BaSrPdAl (R3m) by PET-OMat-S (machine-learned potential) (remark: without LO-TO splitting) -> top zone-centre optical mode 250 cm-1
Mg6PtAg2 (No. 164) by SevenNet-l3i5 (machine-learned potential) (remark: without LO-TO splitting) -> top zone-centre optical mode 261 cm-1
MgLaPt4Al2 (No. 166) by PET-OMAD-S (machine-learned potential) (remark: without LO-TO splitting) -> top zone-centre optical mode 376 cm-1
Zr3IrRh2Zn3 (No. 189) by GGA-PBEsol (remark: without LO-TO splitting) -> top zone-centre optical mode 230 cm-1
Hf4MnFe3 (No. 123) by r²SCAN (remark: without LO-TO splitting) -> top zone-centre optical mode 258 cm-1
Fe4PtNi (No. 47) by PET-OMat-S (machine-learned potential) (remark: doubtful: it relaxed to a cell whose proportions differ from the given one's by over 8%; without LO-TO splitting) -> top zone-centre optical mode 260 cm-1
Cs2AuBr7 (No. 139) by PET-OMAD-S+D3(BJ) (machine-learned potential) (remark: without LO-TO splitting) -> top zone-centre optical mode 254 cm-1
MgAuSb (F-43m) by SevenNet-l3i5 (machine-learned potential) (remark: without LO-TO splitting) -> top zone-centre optical mode 160 cm-1